Calculated properties

Compound	Space group	Method	Plasma energy of the free electrons [eV]
Ti4CN3	R-3m	r²SCAN, from the optical spectrum	6.32
rock-salt ZrSe	Fm-3m	r²SCAN, from the optical spectrum	8.06
VIr5	Cmmm	r²SCAN, from the optical spectrum	5.89
Pd12Cu6Sb	R-3	r²SCAN+rVV10, from the optical spectrum	3.80